Simulation summary

| Compound | System | Functional | Remark | Result |
|---|---|---|---|---|
| amorphous Si3N4 surface with 4.3 NH2 nm⁻² and 4.3 NH nm⁻² | reaction [C2H3O2]* + Hf(NMe2)4 → NMe2* + [C2H3O2]Hf(NMe2)3 (Hf(NMe2)4 = tetrakis(dimethylamido)hafnium) at a full inhibitor layer of acetic acid (bound by AcOH + NH2* → C2H3O2* + NH3; 4.3 per nm²), less one molecule per cell,, surface cell area 1.16 nm² | HSE06-D3(BJ)//r2SCAN+rVV10 | not checked against measurements; from a constrained structure, not a true saddle; its edge-sharing tetrahedra may be unusually reactive; one patch of a glass that a learned potential made; the slab has a lower form | ΔETS (vs. separated reactants) 0.46 eV; ΔE‡ (from the adsorbed state) 1.53 eV |
| clean Cu(111) | reaction C6H13S* + H2O → HexSH + OH* at a full inhibitor layer of hexanethiol (bound by HexSH → C6H13S* + ½ H2; 6.1 per nm²), surface cell area 1.48 nm² | rev-vdW-DF2//r2SCAN+rVV10 | r2SCAN+rVV10 missed its lab check on layers' densities and losses; a higher saddle may lie on the way | ΔETS (vs. separated reactants) 1.22 eV; largest barrier from any local minimum along the path 0.79 eV |
| amorphous Si40C44H60 (SiC:H, [H] = 42 at.%) | reaction Si-H + H2 → Si-H + H2 of one molecule with one Si-H bond, averaged over 3 representative bonds | PBE0-D3(BJ) on r2SCAN+rVV10 geometries | barely checked against measurements; the glass is a bond-switching model; probably about 0.2 eV too low, to judge by coupled cluster on molecules | barrier height ΔE‡ relative to the infinitely separated molecule and glass 2.64 eV; energy barrier relative to the most stable pre-reaction complex at the bond 2.56 eV |
| amorphous SiO2 with 4.1 OH per nm² | reaction O-[C3H9Si]* + Hf(OiPr)4 → O-Hf(OiPr)3* + [C3H9Si]OiPr (Hf(OiPr)4 = tetraisopropoxohafnium) at a full inhibitor layer of (dimethylamino)trimethylsilane (bound by SiMe3(NMe2) + H* → SiC3H9* + C2H7N; 2.8 per nm²), 1.45 nm² cell | ωB97M-V//r2SCAN+rVV10 | not checked against measurements; an unconfirmed saddle; one patch of a glass that a learned potential made; the slab has a lower form | ΔETS (vs. separated reactants) 0.91 eV; ΔE‡ (from the adsorbed state) 1.85 eV |
| amorphous HfO2 surface bearing 6.7 OH groups per nm² | reaction [C5H13O2Si]* + Ru(EtCp)2 → EtCp* + [C5H13O2Si]Ru(EtCp)* (Ru(EtCp)2 = bis(ethylcyclopentadienyl)ruthenium) at a full inhibitor layer of trimethoxy(propyl)silane (bound by Si(nPr)(OMe)3 + H* → SiC5H13O2* + CH4O; 2.5 per nm²), surface cell area 1.19 nm² | HSE06-D3(BJ)//r2SCAN+rVV10 | not checked against measurements; from a constrained structure, not a true saddle; one patch of a glass that a learned potential made | ΔETS (vs. separated reactants) 4.27 eV; ΔE‡ (from the adsorbed state) 5.01 eV |
| hydroxylated monoclinic ZrO2(-111), with 4.5 bridging OH per nm² | reaction O-H* + Ru(EtCp)2 → O-Ru(EtCp)* + EtCpH (Ru(EtCp)2 = bis(ethylcyclopentadienyl)ruthenium) at a full inhibitor layer of butanal (bound by butanal + H* → C4H9O*; 3.0 per nm²), 1.33 nm² cell | rev-vdW-DF2//r2SCAN+rVV10 | not checked against measurements; from a constrained structure, not a true saddle | ΔETS (vs. separated reactants) 3.19 eV; ΔE‡ (from the adsorbed state) 3.73 eV; ΔE‡ shift of the TS level by the inhibitor (inhibited − uninhibited, best site on each) 2.30 eV |
| Si0.5Ge0.5(100)-(2×1), with one Cl on each dimer atom | etch step (*Ge)GeCl3 + Cl(g) → *Ge• + GeCl4(g) (Cl• breaking the last Ge-Ge back bond; once the site has reacted with 2 Cl2), at a site where one Ge atom starts bonded to Cl at 2.17, Cl at 2.17, Cl at 2.18, Ge at 2.57 Å, 1.22 nm² cell | HSE06-D3(BJ)//r2SCAN+rVV10 with a CCSD(T) cluster correction | this method missed its lab check on barriers; a lower path may exist; includes the strain of a crowded layer; one random arrangement of the alloy; semilocal DFT tends to lower or remove radicals' barriers; without the halogen atom's spin-orbit coupling | apparent activation barrier relative to the separated reactants 0.50 eV |
| clean TiN(100) | reaction SiH2I2 → SiH2I* + I* at a full inhibitor layer of aniline (bound by aniline → C6H6N* + ½ H2; 4.5 per nm²), less one molecule per cell,, surface cell area 1.78 nm² | r2SCAN+rVV10 | not checked against measurements; an unconfirmed saddle | ΔETS (vs. separated reactants) -0.37 eV; ΔE‡ (from the adsorbed state) 0.39 eV |
| bare Ru(0001) | reaction Hf(NEtMe)4 → Hf(NEtMe)3* + NEtMe* (Hf(NEtMe)4 = tetrakis(ethylmethylamido)hafnium) at a full inhibitor layer of trimethoxy(propyl)silane (bound by Si(nPr)(OMe)3 → SiC6H15O3* + ½ H2; 1.9 per nm²), 1.57 nm² cell | rev-vdW-DF2//r2SCAN+rVV10 | not checked against measurements; the inhibitors move aside, over an unknown barrier | ΔETS (vs. separated reactants) 2.01 eV; ΔE‡ (from the adsorbed state) 2.77 eV; ΔE‡ shift of the TS level by the inhibitor (inhibited − uninhibited, best site on each) 4.33 eV; E(adsorbed products) − E(separated reactants) 0.23 eV |
| amorphous Al2O3 surface bearing 7.2 OH groups per nm² | reaction [C3H7O]* + Mo(CO)6 → [C3H7O]Mo(CO)5* + CO at a full inhibitor layer of isopropanol (bound by iPrOH + OH* → C3H7O* + H2O; 3.6 per nm²), less one molecule per cell,, surface cell area 1.11 nm² | r2SCAN+rVV10 | not checked against measurements; one patch of a glass that a learned potential made; the slab has a lower form | ΔETS (vs. separated reactants) 0.70 eV; ΔE‡ (from the adsorbed state) 1.40 eV; E(adsorbed products) − E(separated reactants) 0.32 eV; overall energy change of reaction from isolated reactants to isolated products 0.33 eV |
| porous organosilicate glass (SiCOH) with a CH3:Si ratio of 2:3 (Si27C18O45H54 model) | reaction Si-O + HCl → Si-Cl + H-O of one molecule with one Si-O bond, single site chosen for a low-energy transition state: bond length 1.64 Å, Si under attack with 3 O and 1 C neighbors, departing O with 2 Si neighbors and a bond angle of 133° | r2SCAN+rVV10 | barely checked against measurements; the glass is a bond-switching model; probably about 0.2 eV too low, to judge by coupled cluster on molecules; a higher saddle may lie on the way | barrier height ΔE‡ relative to the infinitely separated molecule and glass 0.85 eV; energy barrier relative to the most stable pre-reaction complex at the bond 1.27 eV |
| clean Mo(110) | reaction MoCl5 → MoCl4* + Cl* at a full inhibitor layer of pentanenitrile (bound by BuCN → C5H8N* + ½ H2; 2.6 per nm²), less one molecule per cell,, surface cell area 1.54 nm² | optB88-vdW//r2SCAN+rVV10 | not checked against measurements | ΔETS (vs. separated reactants) -5.29 eV; ΔE‡ (from the adsorbed state) 0.17 eV; E(adsorbed products) − E(separated reactants) -5.59 eV |
| bare silicon (001) wafer surface, 2×1 reconstructed | reaction PH3(g) → PH2* + H* (dissociative adsorption; PH2 goes to the Si atom and H to the As atom) at the two atoms of one dimer (bare Si and bare As), 2.36 nm² supercell | rev-vdW-DF2//r2SCAN+rVV10 | r2SCAN+rVV10 missed its lab check on barriers; a higher saddle may lie on the way | relative energy of the transition state (zero = separated reactants) 0.05 eV; backward reaction barrier 1.05 eV |
| clean Pt(111) | reaction HfCp2Me2 → C12H15Hf* + H* (by C-H scission; HfCp2Me2 = bis(cyclopentadienyl)dimethylhafnium), surface cell area 1.07 nm² | rev-vdW-DF2//r2SCAN+rVV10 | r2SCAN+rVV10 missed its lab check on barriers; its electronic state is in doubt | ΔETS (vs. separated reactants) -1.35 eV |
| hydrogenated amorphous silicon nitride (a-SiN:H, 20 at.% H, Si44N62H26 supercell) | reaction Si-N + H2 → Si-H + H-N of one molecule with one Si-N bond, one bond selected for low ETS, r = 1.88 Å, CN(attacked Si) = 4 N, CN(leaving N) = 3 Si, θ(Si–N–Si) = 119° and 129° relative to the bond | r2SCAN on r2SCAN+rVV10 geometries | barely checked against measurements; the glass is a bond-switching model; probably about 0.2 eV too low, to judge by coupled cluster on molecules; counted from a lower form of the glass | barrier height ΔE‡ relative to the infinitely separated molecule and glass 1.38 eV |
| clean W(110) | reaction [CHO2]* + MoCl5 → Cl* + [CHO2]MoCl4* at a full inhibitor layer of HCOOH (bound by HCOOH → CHO2* + ½ H2; 7.4 per nm²), less one molecule per cell,, surface cell area 1.48 nm² | rev-vdW-DF2//r2SCAN+rVV10 | not checked against measurements | ΔETS (vs. separated reactants) -0.66 eV; ΔE‡ (from the adsorbed state) 1.10 eV; E(adsorbed products) − E(separated reactants) -1.49 eV |
| amorphous Ta2O5 surface bearing 4.7 OH groups per nm² | reaction O-[C5H13O2Si]* + MoO2Cl2 → O-MoO2Cl* + [C5H13O2Si]Cl at a full inhibitor layer of trimethoxy(propyl)silane (bound by Si(nPr)(OMe)3 + H* → SiC5H13O2* + CH4O; 1.6 per nm²), less one molecule per cell,, surface cell area 1.27 nm² | rev-vdW-DF2//r2SCAN+rVV10 | not checked against measurements; an unconfirmed saddle; one patch of a glass that a learned potential made; the slab has a lower form | ΔETS (vs. separated reactants) 0.98 eV; ΔE‡ (from the adsorbed state) 1.96 eV |
| Cu native-oxide surrogate, Cu2O(100) with 5.6 bridging OH per square nanometer | reaction [C4H9S]* + Ru(tmm)(CO)3 → [C4H9S]Ru(tmm)(CO)2* + CO (Ru(tmm)(CO)3 = tricarbonyl(trimethylenemethane)ruthenium) at a full inhibitor layer of butanethiol (bound by BuSH + OH* → C4H9S* + H2O; 5.6 per nm²), surface cell area 1.43 nm² | optB88-vdW//r2SCAN+rVV10 | not checked against measurements; from a constrained structure, not a true saddle | ΔETS (vs. separated reactants) 6.01 eV; ΔE‡ (from the adsorbed state) 6.51 eV |
| amorphous TiO2 with 4.1 OH per nm² | reaction HfCl4 → HfCl4* (between the inhibitors) at a full inhibitor layer of 3-hexyne (bound by hexyne + H* → C6H11*; 2.7 per nm²), 1.46 nm² cell | r2SCAN+rVV10 | not checked against measurements; a lower path may exist; one patch of a glass that a learned potential made; the top may be a constrained point on the way into the layer | ΔETS (vs. separated reactants) -0.28 eV; ΔE‡ (from the adsorbed state) 1.65 eV |
| bare C54-TiSi2(001) | reaction Si-[C3H9Si]* + Hf(NMe2)4 → Si-Hf(NMe2)3* + [C3H9Si]NMe2* (Hf(NMe2)4 = tetrakis(dimethylamido)hafnium) at a full inhibitor layer of (dimethylamino)trimethylsilane (bound by SiMe3(NMe2) → SiC3H9* + C2H6N*; 1.3 per nm²), 1.57 nm² cell | optB88-vdW//r2SCAN+rVV10 | not checked against measurements; other bonds change too; the slab has a lower form | ΔETS (vs. separated reactants) 1.00 eV; ΔE‡ (from the adsorbed state) 1.92 eV; E(adsorbed products) − E(separated reactants) -0.81 eV |